Calculated properties

With vdW-DF, we obtain for Rb2K2LiAgAs2 (P-1) (remark: doubtful: it includes the strain energy of another functional's geometry) an energy of mixing from RbKLiAs and RbKAgAs in the P21/m structure of -11.59 meV/atom.